Crystal & Case & Theory & Average Mg–C bond length over 3 bonds to the defect Mg [Å] & net integrated spin magnetization [μ_B] \\
\hline
4H-SiC & Cl substitutional on C next to a Mg substitutional on Si, 4H polytype, -1 charge state, C1 symmetry & r2SCAN & 2.020 & 0 \\